First-principles data

Pd2CuAl3 (P-3m1) | MACE-MPA-0 (machine-learned potential) (remark: without LO-TO splitting) | maximum zone-center phonon frequency (no LO-TO splitting) 278 1/cm
magnesium gallium selenide (P-42m) | r²SCAN (remark: without LO-TO splitting) | maximum zone-center phonon frequency (no LO-TO splitting) 298 1/cm
Mo2AuC (R3m) | HSE (remark: without LO-TO splitting) | maximum zone-center phonon frequency (no LO-TO splitting) 647 1/cm
Al4N3As (Pmm2) | PET-OMAD-S (machine-learned potential) (remark: without LO-TO splitting) | maximum zone-center phonon frequency (no LO-TO splitting) 674 1/cm
Ta5Co (Cmmm) | EAM (force field) (remark: without LO-TO splitting) | maximum zone-center phonon frequency (no LO-TO splitting) 176 1/cm
Rh3Ir (Pm-3m), -1.5% uniaxial strain along [001] | GAM (remark: without LO-TO splitting) | maximum zone-center phonon frequency (no LO-TO splitting) 246 1/cm
CsAgAlF6 (C2) | SevenNet-0 (machine-learned potential) (remark: doubtful; without LO-TO splitting) | maximum zone-center phonon frequency (no LO-TO splitting) 491 1/cm
Cd3SSe2 (Cmc21) | r²SCAN (remark: without LO-TO splitting) | maximum zone-center phonon frequency (no LO-TO splitting) 273 1/cm
SrPdAs (P63/mmc), on the lattice of SrPdP | GGA-PBEsol (remark: without LO-TO splitting) | maximum zone-center phonon frequency (no LO-TO splitting) 289 1/cm
Ga4Al2N5Sb (P3m1) | r²SCAN (remark: without LO-TO splitting) | maximum zone-center phonon frequency (no LO-TO splitting) 742 1/cm
luzonite Cu3AsS4 | HSE (remark: without LO-TO splitting) | maximum zone-center phonon frequency (no LO-TO splitting) 379 1/cm
In2GaTeSe2 (P3m1) | rVV10 (remark: without LO-TO splitting) | maximum zone-center phonon frequency (no LO-TO splitting) 239 1/cm
MgTl2SiTe4 (I-42m) | PET-OMat-S (machine-learned potential) (remark: without LO-TO splitting) | maximum zone-center phonon frequency (no LO-TO splitting) 336 1/cm
monoclinic Cu2GeS3 (Cc), +1.5% biaxial strain in the (010) plane, other dimensions held | r²SCAN (remark: without LO-TO splitting) | maximum zone-center phonon frequency (no LO-TO splitting) 383 1/cm
Ga7NP6 (R3m) | PET-OMat-S (machine-learned potential) (remark: without LO-TO splitting) | maximum zone-center phonon frequency (no LO-TO splitting) 559 1/cm
LaZnSi (P-6m2), under biaxial strain of +2% in the (0001) plane | GGA-PBEsol (remark: without LO-TO splitting) | maximum zone-center phonon frequency (no LO-TO splitting) 298 1/cm
AuCu3 (Pmmm) | GGA-PBEsol (remark: without LO-TO splitting) | maximum zone-center phonon frequency (no LO-TO splitting) 230 1/cm
RbK2ReO4 (I-4), under biaxial strain of -1.6% in the (001) plane | SevenNet-0 (machine-learned potential) (remark: without LO-TO splitting) | maximum zone-center phonon frequency (no LO-TO splitting) 764 1/cm
BeSe2 (Pa-3) | r²SCAN+D3(BJ)-ATM (remark: without LO-TO splitting) | maximum zone-center phonon frequency (no LO-TO splitting) 321 1/cm
HfZrSi (P4/nmm), constrained to the HfTiSi lattice | GGA-PBEsol (remark: without LO-TO splitting) | maximum zone-center phonon frequency (no LO-TO splitting) 406 1/cm
Cd2HgZn3Te6 (P3m1) | Stillinger-Weber (force field) (remark: without LO-TO splitting) | maximum zone-center phonon frequency (no LO-TO splitting) 268 1/cm
In2Al2PSb2As (C2) | HSE (remark: without LO-TO splitting) | maximum zone-center phonon frequency (no LO-TO splitting) 388 1/cm
SrMg3S4 (P4/mmm) | GGA-PBEsol (remark: without LO-TO splitting) | maximum zone-center phonon frequency (no LO-TO splitting) 368 1/cm
K2Bi2O2SSe (P4mm) | r²SCAN+D3(BJ) (remark: without LO-TO splitting) | maximum zone-center phonon frequency (no LO-TO splitting) 434 1/cm
Fr2K6Te3Se (Fmm2), constrained to the Fr2Rb6Te3Se lattice | r²SCAN (remark: without LO-TO splitting) | maximum zone-center phonon frequency (no LO-TO splitting) 119 1/cm
Hf2TiNbN (P4/mmm) | GGA-PBEsol (remark: without LO-TO splitting) | maximum zone-center phonon frequency (no LO-TO splitting) 615 1/cm
zirconium(IV) nitride (R-3m) | r²SCAN (remark: without LO-TO splitting) | maximum zone-center phonon frequency (no LO-TO splitting) 683 1/cm
Ta6WPt (I4/mmm) | r²SCAN (remark: without LO-TO splitting) | maximum zone-center phonon frequency (no LO-TO splitting) 193 1/cm
Cd3SSeTe (Imm2), constrained to the Hg3SSeTe lattice | PET-OMat-S (machine-learned potential) (remark: without LO-TO splitting) | maximum zone-center phonon frequency (no LO-TO splitting) 223 1/cm
CsScO2 (R-3m) | GGA-PBEsol (remark: without LO-TO splitting) | maximum zone-center phonon frequency (no LO-TO splitting) 495 1/cm
K2Cd2OSe2 (C2/m), +3% biaxial strain in the (010) plane, other dimensions held | HSE (remark: without LO-TO splitting) | maximum zone-center phonon frequency (no LO-TO splitting) 541 1/cm
Ba2Cd3Ge (R-3m) | HSE (remark: without LO-TO splitting) | maximum zone-center phonon frequency (no LO-TO splitting) 138 1/cm